| compound | system | theory | remark | energy change on moving the solute from a substitutional site in bulk Mo to the most stable segregation site [eV] |
|---|---|---|---|---|
| S-doped Σ9 (221)[1-10] symmetric tilt grain boundary in bcc Mo | 1 solute atom per 0.89 nm² | RPBE | the same calculation in r2SCAN missed its lab check | -2.38 |